First-principles data

With HSE06 hybrid DFT, we obtain for the O–Mg complex (O_N–Mg_B) in hexagonal boron nitride (at the measured lattice, charge -1, spin 1/2, about Cs symmetry, nucleus: N with 3 B at 1.43 to 1.48 Å, 1.48 Å from the atom with the most spin, mean of 2 alike) a ¹⁴N isotropic hyperfine coupling constant of 10.5 MHz, a ¹⁴N dipolar HFCC A_dip (A∥ = A_iso + 2A_dip) of 1.90 MHz, a ¹⁴N NQCC of -0.52 MHz, an asymmetry of the EFG tensor of 0.69, a Voronoi spin population of the atom of 0.045 electrons and a s contribution to the site's PAW-sphere spin magnetisation of 0.003 electrons.
Calculations on Hf on Al's site next to O on N's site in wurtzite AlN in P63mc (charge +1, spin 1/2, about C1 symmetry, nucleus: N with 3 Al at 1.87 to 1.90 Å and 1 Hf at 2.10 Å, 2.1 Å from the atom with the most spin) with PBEsol on HSE06 geometries yield a ¹⁴N isotropic hyperfine coupling constant of 14.8 MHz, a ¹⁴N dipolar HFCC A_dip (A∥ = A_iso + 2A_dip) of 1.80 MHz, a ¹⁴N NQCC of -0.71 MHz and a Voronoi spin population of the atom of 0.044 electrons.
Calculations on Ca on Ga's site next to In on Ga's site in wurtzite GaN in P63mc (charge +1, spin 1, about Cs symmetry, nucleus: N with 3 Ga at 1.96 to 1.99 Å and 1 Ca at 2.26 Å, with the most spin, mean of 2 alike) with PBEsol on HSE06 geometries yield a ¹⁴N isotropic hyperfine coupling constant of 5.80 MHz, a ¹⁴N dipolar HFCC A_dip (A∥ = A_iso + 2A_dip) of 8.73 MHz, a ¹⁴N NQCC of 0.39 MHz and a Voronoi spin population of the atom of 0.382 electrons.